Simulation summary

| Compound | Space group | System | Theory | Remark | Result |
|---|---|---|---|---|---|
| β-silicon nitride | P6₃/m | C replacing Si adjacent to a missing N atom, charge -2, spin 1/2, on the N site with 3 Si at a mean 1.74 Å, about C1 symmetry, nucleus: N with 1 C at 1.47 Å and 2 Si at 1.74 to 1.76 Å, 1.47 Å from the atom with the most spin | HSE | - | isotropic hyperfine parameter A_iso of ¹⁴N -3.28 MHz; dipolar hyperfine coupling T of ¹⁴N (A∥ = A_iso + 2T) 2.89 MHz; ¹⁴N quadrupole coupling constant e²qQ/h -3.17 MHz; EFG asymmetry parameter η 0.77; Voronoi spin population of the atom 0.058 electrons; s-projected spin magnetization within the atom's PAW sphere -0.001 electrons |
| gaseous AlClBr | - | name: bromochloroaluminium | B2GP-PLYP-D3(BJ)//ωB97X-D3(BJ) | - | adiabatic ionization energy 7.67 eV |
| amorphous In-Ga-Zn oxide (In:Ga:Zn = 4:1:1) | - | In atom (neighbours O at 2.07, 2.11, 2.12 and 2.29 Å; H at 2.40 Å; nearest metal Zn at 2.90 Å; 1.94 Å from the defect) at an O vacancy holding one H (charge 0; as H on metal; the missing O was bonded to 2 In, 1 Ga and 1 Zn; nearest metals Zn at 1.9 Å, In at 1.9 Å, Zn at 2.7 Å, In at 2.7 Å and In at 3.5 Å) | r²SCAN | a learned potential made the glass; it may ionize in a larger cell; this form is never the stable one in HSE06 | s-projected atomic spin population (PAW sphere) 0.049 electrons; atomic p spin population (PAW sphere) 0.041 electrons; on-site d spin population (PAW sphere) 0.011 electrons |
| gas-phase DEA reaction NiHI + e⁻ → NiH + I⁻ | - | - | ωB97M-V//ωB97X-D3(BJ) | not checked against measurements | E_th (thermochemical, 0 K) -0.82 eV |
| amorphous phase of In-Ga-Zn-O with 2:1:1 cation stoichiometry | - | O atom (neighbours In at 2.03 Å (which has 6 O), In at 2.06 Å (5 O), In at 2.16 Å (6 O)), melt-quench model no. 4, without defects, 1 eV smearing, energy calibration from the experimental ZnO peak position | r2SCAN with a full core hole | not checked against measurements; a learned potential made the glass | σ_peak (O K-edge absorption, 1st of 3 peaks) 0.82 Mb; O K-edge XAS intensity at the top of peak 2 of 3 (as a cross section) 0.74 Mb; O K-edge XAS peak height (absolute cross section, 3rd of 3 peaks) 0.70 Mb |
| bare Ru(0001) slab | - | reaction Ru(dmbd)(CO)3 → Ru(dmbd)(CO)3* (between the inhibitors; Ru(dmbd)(CO)3 = tricarbonyl(2,3-dimethylbutadiene)ruthenium) at a full inhibitor layer of acetylacetone (enol) (bound by Hacac → C5H7O2* + ½ H2; 2.5 per nm²), less one molecule per cell,, cell footprint 1.57 nm², gas pressure set to 10 Pa | transition-state theory on r2SCAN+rVV10 | not checked against measurements; from a constrained structure, not a true saddle; other bonds change too; the top may be a constrained point on the way into the layer; with estimated vibrations | base-10 logarithm of the per-site net rate in s⁻¹ at 150 °C, assuming no competing reactions 3.0; base-10 logarithm of the per-site net rate in s⁻¹ at 250 °C, assuming no competing reactions 2.0; base-10 logarithm of the per-site net rate in s⁻¹ at 350 °C, assuming no competing reactions 1.3 |
| gold | Fm3̄m | free-standing wire, 0.55 nm across and running along [110],, periodic cell containing 4 atoms | PBEsol on rescaled r2SCAN geometries | - | DOS at E_F 0.293 states/(eV atom) |
| O vacancy in an O-enriched stack of amorphous HfO₂ between W(110) electrodes, 6.2 extra O per nm² | - | 1.4 angstrom from the electrode's outer atomic plane at interface no. 2, bonding partners 1 Hf and 3 W, 8.8×10¹³ per square centimetre | r²SCAN | one site in one model | Bader charge transfer from defect to electrode, in electrons gained by the electrode 1.12; closest W-W approach across the vacancy 2.64 Å |
| gaseous ZnEt(NiPr2) | - | name: (diisopropylamido)(ethyl)zinc | ωB97M-V without VV10//ωB97X-D3(BJ) | not checked against measurements | static isotropic electronic polarizability α_iso 20.1 Å³ |
| one Al atom on free-standing pristine monolayer 1T-PtS2 | - | - | rev-vdW-DF2 on r2SCAN+rVV10 geometries | the same calculation in r2SCAN+rVV10 missed its lab check | −ΔE_ads at the most stable site, relative to the free atom 4.19 eV; energy of the transition state for crossing the sheet, with the free atom as zero -1.69 eV |
| t-ZrO₂:Cd (P42/nmc) with 6.25% Cd on the cation sublattice and 3.12% charge-compensating V_O on the O sublattice | - | zero external stress, random alloy modelled by one Zr₃₀Cd₂O₆₂ SQS | HSE | not checked against measurements; the tetragonal cell is distorted, and is tetragonal only on average | average ion-clamped dielectric constant ε_∞ 4.64 |
| freestanding (001)-oriented tetragonal Hf₀.₅Zr₀.₅O₂ (P42/nmc) thin film with a thickness of 2 cation layers | - | indices based on a 3.6 × 3.6 × 5.2 Å unit cell, alternating Hf/Zr layers, 2 substitution(s) of 2 F for one O per 26 Å² on each side | HSE06 on r2SCAN+rVV10 geometries | not checked against measurements; the film left that phase as it relaxed, and what it became depends on the search | slab excess energy over the bulk crystal and isolated HF and H₂O at 0 K, divided by the combined area of both faces -1.357 J/m^2; excess energy over the bulk monoclinic (P21/c) polymorph and free HF and H₂O molecules at 0 K -961.2 meV per cation; absolute value of the vacuum-level discontinuity across the film 0.00 eV |
| gaseous GaCl2(Me-amd) | - | name: dichloro(N,N'-dimethylacetamidinato)gallium | ωB97M-V without VV10//ωB97X-D3(BJ) | - | dipole moment 6.57 D |
| two-atom system of uncharged Sc and As in free space | - | state: lowest found, energy reference: free atoms | scalar-relativistic PBE0 | not checked against measurements | pair potential V(r) at r = 0.6 Å 676.5 eV; pair potential V(r) at r = 0.7 Å 409.0 eV; pair potential V(r) at r = 0.8 Å 261.6 eV; pair potential V(r) at r = 0.9 Å 170.1 eV; pair potential V(r) at r = 1 Å 110.3 eV; pair potential V(r) at r = 1.1 Å 71.45 eV |
| Al2Ti | Cmmm | r2SCAN structure, axes a < c < b | HSE | - | areal ballistic conductance for transport normal to the (111) plane 0.415 ×10¹⁵ S/m² |
| electron-induced dipolar dissociation of gaseous CrO₂ into O⁻ and CrO⁺ | - | - | r2SCAN-D4//ωB97X-D3(BJ) | not checked against measurements | E_th (thermochemical, 0 K) 12.37 eV |
| solid C9H27Ge3P (SMILES [CH3][Ge]([CH3])([CH3])[P]([Ge]([CH3])([CH3])[CH3])[Ge]([CH3])([CH3])[CH3]) | - | molecular crystal, sp. gr. P21/c, Z(primitive) = 4, assumed isotypic with the Si analogue | r2SCAN+rVV10//rev-vdW-DF2 | the same calculation in rev-vdW-DF2 missed its lab check on differences between like compounds | electronic sublimation energy (no vibrational corrections) 90.6 kJ/mol; sublimation enthalpy at 298 K from the static energy with a −2RT correction 85.6 kJ/mol |
| polar orthorhombic (Pca21) ZrO2 with Cr on 6.25% of the cation sites and compensating vacancies on 1.56% of the O sites | - | stress-free, one quasi-random Zr30Cr2O63 cell, single domain, axis 1 the long one and 3 along the polarization as counted from fluorite | DFT-LDA | not checked against measurements | stress-form piezoelectric constant (e33) -1.79 C/m2; stress-form piezoelectric constant (e31) -0.78 C/m2; stress-form piezoelectric constant (e32) -1.45 C/m2; stress-form piezoelectric constant (e15) -0.05 C/m2; stress-form piezoelectric constant (e24) 0.73 C/m2 |
| the gas-phase dissociation Mo(PhEt)(CO)⁻ → Mo(CO)⁻ + PhEt | - | PhEt: ethylbenzene | ωB97M-V//ωB97X-D3(BJ) | not checked against measurements; the double hybrid and the other functionals disagree; a ground state's spin is unsure; spin-contaminated | 0 K dissociation energy 2.54 eV |
| oxygen interstitial close to the amorphous HfO₂/amorphous In₃GaZn₂O₈ interface | - | 5.8 Å into the amorphous In3GaZn2O8 from interface 2, bonded to 1 O at charge +2, bonded to 1 Ga + 2 In + 1 Zn at charge -2 | HISS | one site in one model; a metastable level in HSE06; includes a wider rearrangement of the stack; the defect moves or rebonds away from this site; not converged with the cell's size; the same calculation in HSE06 missed its lab check | (+2/+1) charge transition level above the VBM of amorphous In₃GaZn₂O₈ 2.07 eV |
| post-reactive complex for RhCl(PF₃)₂ + Si₂H₆ → Rh(SiH₃)(PF₃)₂ + SiH₃Cl (silylation, gas phase) | - | 2S+1 = 1 | r2SCAN-D4//ωB97X-D3(BJ) | not checked against measurements | ΔH_298 with respect to the isolated reactants -140.9 kJ/mol |
| gas-phase DEA reaction SnFBr₃ + e⁻ → SnBr₃ + F⁻ | - | - | B2GP-PLYP-D3(BJ)//ωB97X-D3(BJ) | not checked against measurements | E_th (thermochemical, 0 K) 1.11 eV |
| elementary step HCHO* + * → HCO* + H* on NbSi₂(101̄2) with Si termination | - | - | harmonic transition-state theory on rev-vdW-DF2 | this method missed its lab check on barriers; the surface itself rearranges | lg(k_fwd/s⁻¹) at 200 °C 2.9; lg(k_fwd/s⁻¹) at 300 °C 4.7; lg(k_fwd/s⁻¹) at 400 °C 6.0; 300 °C reverse rate constant per site at unit coverages, log10(k/s⁻¹) 5.8; log10 of the probability of reaction per surface impingement from the gas at 300 °C 0.0 |
| tetragonal (P4mm) PbZr₀.₅Ti₀.₅O₃(001) sandwiched between NiO₂-terminated LaNiO₃(001) electrodes under short-circuit conditions | - | 17 cation planes thick, ending in PbO, ordered alloy, cubic perovskite LaNiO3 strained to fit the film, abrupt single-domain model | RPBE on r2SCAN+rVV10 geometries | the same calculation in r2SCAN+rVV10 missed its lab check; the electrode is strained by up to 5.1%; sensitive to spin; carriers spilled into the film in r2SCAN+rVV10, so barriers and fields reflect a pinned band edge, not the interface; includes any change in the interface's bonding | Φ_n(P away from electrode) − Φ_n(P toward electrode) 1.18 eV |